We ran r2SCAN+rVV10 on a C atom (in C11H10Co2O5; bonded to O and Co, and to 3 Co of the surface; one of 3 alike) of the adsorbed product of the step CCTBA → CO* + C11H10Co2O5* (CCTBA dissociates at its Co-C bond) on Co(0001) (clean surface) (adsorbed at an areal density of 1.19/nm²) (remark: the product may have lower forms) and found that its C-O bond distance is 1.21 angstrom, its C-Co bond distance is 1.81 angstrom, its shortest C–Co bond length to the surface is 2.15 angstrom, its longest C–Co bond length to the surface is 2.18 angstrom and its vertical distance above the highest heavy atom of the adsorbate-free surface is 1.7 angstrom.

We ran r2SCAN+rVV10 on a C atom (bonded to O and Co; one of 2 alike) of intact adsorbed CoCp(CO)2 on dried amorphous SiO2 surface with strained, exposed Si and a free OH density of 1.4 nm⁻² (adsorbed at an areal density of 0.69/nm²) (remark: one small patch, and a learned potential made the glass; the surface is metastable, as it has a lower form; at best metastable, as a reacted form is lower) and found that its C-O bond distance is 1.14 angstrom, its C-Co bond distance is 1.74 angstrom and its vertical distance above the highest heavy atom of the adsorbate-free surface is 0.6 angstrom.

When a C atom (in C5HF6O2; bonded to O and 2 C; one of 2 alike) of reacted hexafluoroacetylacetone (enol) (split into C5HF6O2 (on Hf) and H (on O)) on OH-terminated m-HfO2(001) (7.6 bridging OH nm⁻²) (adsorbed at an areal density of 0.95/nm²) is calculated with r2SCAN+rVV10 (remark: other products may be lower), the C-O bond distance is 1.24 angstrom, the minimum bond distance r_min(C–C) is 1.41 angstrom, the C-C bond length (max) is 1.54 angstrom and the vertical distance above the highest heavy atom of the adsorbate-free surface is 3.2 angstrom.

We ran RPBE at r2SCAN's lattice on a Ti–C defect pair (Ti_{In}–C_{O}) in bixbyite indium(III) oxide in No. 206 (charge state +1, C1 symmetry) and found that its carbon–oxygen bond distance in the defect center is 1.511 angstrom.